Simulation summary

When HgScPuO<sub>6</sub> (P-31c, #163) is calculated with r²SCAN, the mean Bader charge (Hg) is 1.24 e, the mean Bader charge (Sc) is 2.09 e, the mean Bader charge (Pu) is 2.73 e and the mean Bader charge (O) is -1.01 e.